Calculated properties

- Ti2GaAl (Pmmm): PET-OMat-S (machine-learned potential) volume 16.0 Å3/atom
- SbAsI6 (R3), sheet, 2 layers: PBE+D3(BJ) electron affinity 3.97 eV